Sc3Ru2ZnN in Fd-3m was studied in r2SCAN, where its net magnetization equals 0.00 μ_B/atom.

Within PBEsol, tetragonal TaSc4Ge3 in I4/mcm is found to have a net magnetization of 0.00 μ_B/atom.